At the r²SCAN level, scheelite LiYF4 shows a vibrational free energy F_vib at T = 50 K of 54 meV per atom, a vibrational free energy F_vib at T = 100 K of 53 meV per atom, a vibrational free energy F_vib at T = 200 K of 43 meV per atom, a vibrational free energy F_vib at T = 298 K of 25 meV per atom, a vibrational free energy F_vib at T = 600 K of -70 meV per atom and a vibrational free energy F_vib at T = 1000 K of -252 meV per atom. According to r²SCAN, Ba2WMoO8 (#82) has a vibrational free energy F_vib at T = 50 K of 63 meV per atom, a vibrational free energy F_vib at T = 100 K of 60 meV per atom, a vibrational free energy F_vib at T = 200 K of 45 meV per atom, a vibrational free energy F_vib at T = 298 K of 23 meV per atom, a vibrational free energy F_vib at T = 600 K of -83 meV per atom and a vibrational free energy F_vib at T = 1000 K of -278 meV per atom. According to r²SCAN, cubic Laves phase TaCr2 has a vibrational free energy F_vib at T = 50 K of 39 meV per atom, a vibrational free energy F_vib at T = 100 K of 37 meV per atom, a vibrational free energy F_vib at T = 200 K of 23 meV per atom, a vibrational free energy F_vib at T = 298 K of -2 meV per atom, a vibrational free energy F_vib at T = 600 K of -117 meV per atom and a vibrational free energy F_vib at T = 1000 K of -330 meV per atom. At the r²SCAN level, Cu2ZnTiS4 (#121) shows a vibrational free energy F_vib at T = 50 K of 39 meV per atom, a vibrational free energy F_vib at T = 100 K of 35 meV per atom, a vibrational free energy F_vib at T = 200 K of 18 meV per atom, a vibrational free energy F_vib at T = 298 K of -9 meV per atom, a vibrational free energy F_vib at T = 600 K of -133 meV per atom and a vibrational free energy F_vib at T = 1000 K of -356 meV per atom. According to r²SCAN+rVV10, YInTeSe (#160) has a vibrational free energy F_vib at T = 50 K of 17 meV per atom, a vibrational free energy F_vib at T = 100 K of 9 meV per atom, a vibrational free energy F_vib at T = 200 K of -22 meV per atom, a vibrational free energy F_vib at T = 298 K of -65 meV per atom, a vibrational free energy F_vib at T = 600 K of -241 meV per atom and a vibrational free energy F_vib at T = 1000 K of -533 meV per atom. At the r²SCAN level, Mg2RhIrO6 (#146) shows a vibrational free energy F_vib at T = 50 K of 71 meV per atom, a vibrational free energy F_vib at T = 100 K of 70 meV per atom, a vibrational free energy F_vib at T = 200 K of 64 meV per atom, a vibrational free energy F_vib at T = 298 K of 50 meV per atom, a vibrational free energy F_vib at T = 600 K of -26 meV per atom and a vibrational free energy F_vib at T = 1000 K of -182 meV per atom. At the r²SCAN level, ThAgPO (#129) shows a vibrational free energy F_vib at T = 50 K of 38 meV per atom, a vibrational free energy F_vib at T = 100 K of 34 meV per atom, a vibrational free energy F_vib at T = 200 K of 16 meV per atom, a vibrational free energy F_vib at T = 298 K of -12 meV per atom, a vibrational free energy F_vib at T = 600 K of -139 meV per atom and a vibrational free energy F_vib at T = 1000 K of -366 meV per atom. At the r²SCAN level, SmIr2Si2 (I4/mmm) shows a vibrational free energy F_vib at T = 50 K of 40 meV per atom, a vibrational free energy F_vib at T = 100 K of 37 meV per atom, a vibrational free energy F_vib at T = 200 K of 22 meV per atom, a vibrational free energy F_vib at T = 298 K of -4 meV per atom, a vibrational free energy F_vib at T = 600 K of -123 meV per atom and a vibrational free energy F_vib at T = 1000 K of -340 meV per atom. According to r²SCAN+rVV10, Sb4Te3Se3 (Cm) has a vibrational free energy F_vib at T = 50 K of 16 meV per atom, a vibrational free energy F_vib at T = 100 K of 8 meV per atom, a vibrational free energy F_vib at T = 200 K of -23 meV per atom, a vibrational free energy F_vib at T = 298 K of -65 meV per atom, a vibrational free energy F_vib at T = 600 K of -241 meV per atom and a vibrational free energy F_vib at T = 1000 K of -534 meV per atom. According to r²SCAN+rVV10, Eu4OBr6 (P63mc) has a vibrational free energy F_vib at T = 50 K of 20 meV per atom, a vibrational free energy F_vib at T = 100 K of 13 meV per atom, a vibrational free energy F_vib at T = 200 K of -16 meV per atom, a vibrational free energy F_vib at T = 298 K of -56 meV per atom, a vibrational free energy F_vib at T = 600 K of -224 meV per atom and a vibrational free energy F_vib at T = 1000 K of -507 meV per atom. According to r²SCAN, Ag6PdF12 (#148) has a vibrational free energy F_vib at T = 50 K of 35 meV per atom, a vibrational free energy F_vib at T = 100 K of 30 meV per atom, a vibrational free energy F_vib at T = 200 K of 10 meV per atom, a vibrational free energy F_vib at T = 298 K of -21 meV per atom, a vibrational free energy F_vib at T = 600 K of -156 meV per atom and a vibrational free energy F_vib at T = 1000 K of -394 meV per atom. According to r²SCAN+rVV10, C5H10N2O (Cc) has a vibrational free energy F_vib at T = 50 K of 231 meV per atom, a vibrational free energy F_vib at T = 100 K of 230 meV per atom, a vibrational free energy F_vib at T = 200 K of 224 meV per atom, a vibrational free energy F_vib at T = 298 K of 215 meV per atom, a vibrational free energy F_vib at T = 600 K of 171 meV per atom and a vibrational free energy F_vib at T = 1000 K of 78 meV per atom. According to r²SCAN, La(SeO3)F (#2) has a vibrational free energy F_vib at T = 50 K of 55 meV per atom, a vibrational free energy F_vib at T = 100 K of 51 meV per atom, a vibrational free energy F_vib at T = 200 K of 35 meV per atom, a vibrational free energy F_vib at T = 298 K of 10 meV per atom, a vibrational free energy F_vib at T = 600 K of -103 meV per atom and a vibrational free energy F_vib at T = 1000 K of -309 meV per atom. According to r²SCAN, RhSbSe (#198) has a vibrational free energy F_vib at T = 50 K of 32 meV per atom, a vibrational free energy F_vib at T = 100 K of 29 meV per atom, a vibrational free energy F_vib at T = 200 K of 12 meV per atom, a vibrational free energy F_vib at T = 298 K of -15 meV per atom, a vibrational free energy F_vib at T = 600 K of -143 meV per atom and a vibrational free energy F_vib at T = 1000 K of -372 meV per atom. According to r²SCAN+rVV10, AuAlSe2 (#84) has a vibrational free energy F_vib at T = 50 K of 30 meV per atom, a vibrational free energy F_vib at T = 100 K of 23 meV per atom, a vibrational free energy F_vib at T = 200 K of -2 meV per atom, a vibrational free energy F_vib at T = 298 K of -38 meV per atom, a vibrational free energy F_vib at T = 600 K of -190 meV per atom and a vibrational free energy F_vib at T = 1000 K of -450 meV per atom. At the r²SCAN level, B-V2O5 shows a vibrational free energy F_vib at T = 50 K of 79 meV per atom, a vibrational free energy F_vib at T = 100 K of 79 meV per atom, a vibrational free energy F_vib at T = 200 K of 73 meV per atom, a vibrational free energy F_vib at T = 298 K of 60 meV per atom, a vibrational free energy F_vib at T = 600 K of -11 meV per atom and a vibrational free energy F_vib at T = 1000 K of -160 meV per atom. At the r²SCAN+U level, SrMn6O11 (Cmc21) shows a vibrational free energy F_vib at T = 50 K of 69 meV per atom, a vibrational free energy F_vib at T = 100 K of 68 meV per atom, a vibrational free energy F_vib at T = 200 K of 60 meV per atom, a vibrational free energy F_vib at T = 298 K of 46 meV per atom, a vibrational free energy F_vib at T = 600 K of -33 meV per atom and a vibrational free energy F_vib at T = 1000 K of -193 meV per atom. According to r²SCAN+rVV10, PbSe (#8) has a vibrational free energy F_vib at T = 50 K of 14 meV per atom, a vibrational free energy F_vib at T = 100 K of 5 meV per atom, a vibrational free energy F_vib at T = 200 K of -30 meV per atom, a vibrational free energy F_vib at T = 298 K of -76 meV per atom, a vibrational free energy F_vib at T = 600 K of -263 meV per atom and a vibrational free energy F_vib at T = 1000 K of -571 meV per atom. At the r²SCAN level, Ag3CuF8 (#166) shows a vibrational free energy F_vib at T = 50 K of 42 meV per atom, a vibrational free energy F_vib at T = 100 K of 39 meV per atom, a vibrational free energy F_vib at T = 200 K of 25 meV per atom, a vibrational free energy F_vib at T = 298 K of 0.0 meV per atom, a vibrational free energy F_vib at T = 600 K of -116 meV per atom and a vibrational free energy F_vib at T = 1000 K of -327 meV per atom. According to r²SCAN+U, K2FeF5 (#62) has a vibrational free energy F_vib at T = 50 K of 42 meV per atom, a vibrational free energy F_vib at T = 100 K of 39 meV per atom, a vibrational free energy F_vib at T = 200 K of 23 meV per atom, a vibrational free energy F_vib at T = 298 K of -3 meV per atom, a vibrational free energy F_vib at T = 600 K of -123 meV per atom and a vibrational free energy F_vib at T = 1000 K of -340 meV per atom. At the r²SCAN level, Tl2SnF6 (#164) shows a vibrational free energy F_vib at T = 50 K of 37 meV per atom, a vibrational free energy F_vib at T = 100 K of 30 meV per atom, a vibrational free energy F_vib at T = 200 K of 6 meV per atom, a vibrational free energy F_vib at T = 298 K of -28 meV per atom, a vibrational free energy F_vib at T = 600 K of -173 meV per atom and a vibrational free energy F_vib at T = 1000 K of -424 meV per atom. At the r²SCAN level, TbO(OH) (#11) shows a vibrational free energy F_vib at T = 50 K of 117 meV per atom, a vibrational free energy F_vib at T = 100 K of 116 meV per atom, a vibrational free energy F_vib at T = 200 K of 107 meV per atom, a vibrational free energy F_vib at T = 298 K of 91 meV per atom, a vibrational free energy F_vib at T = 600 K of 9 meV per atom and a vibrational free energy F_vib at T = 1000 K of -151 meV per atom. According to r²SCAN+rVV10, rhombohedral SbI3 has a vibrational free energy F_vib at T = 50 K of 12 meV per atom, a vibrational free energy F_vib at T = 100 K of 1 meV per atom, a vibrational free energy F_vib at T = 200 K of -37 meV per atom, a vibrational free energy F_vib at T = 298 K of -87 meV per atom, a vibrational free energy F_vib at T = 600 K of -284 meV per atom and a vibrational free energy F_vib at T = 1000 K of -606 meV per atom. According to r²SCAN, La6Cu6O17 (#149) has a vibrational free energy F_vib at T = 50 K of 56 meV per atom, a vibrational free energy F_vib at T = 100 K of 54 meV per atom, a vibrational free energy F_vib at T = 200 K of 43 meV per atom, a vibrational free energy F_vib at T = 298 K of 23 meV per atom, a vibrational free energy F_vib at T = 600 K of -75 meV per atom and a vibrational free energy F_vib at T = 1000 K of -261 meV per atom.